First-principles data

Calculations on GaBr₂ (gallium(II) bromide) in Cm with optB88-vdW yield an electron effective mass of 0.80 electron masses.
Calculations on TaNb₂Se₆H₃ in Cm (Cm configuration, 67% heteroatomic pairs) with r2SCAN+D3(BJ) yield a computed band gap of 1.63 eV.
With GGA-PBEsol, we obtain for V₅Si in Cmmm a formation energy of -0.28 eV per atom.
Calculations on Ta₄NbSe₁₀ in Cm with HSE06+D3(BJ) yield a density of states within about 0.4 eV of the Fermi level of 0.446 states/eV per atom.